Q: What does r2SCAN meta-GGA give for cleavage along the (10-14) plane of hexagonal AlN (space group P63mc) (wurtzite structure, cut between atomic planes 0.38 Å apart, with Al outermost on both sides)?
A: The areal density of broken bonds is 16.3 per nm² and the P-wave modulus perpendicular to the plane is 378 GPa.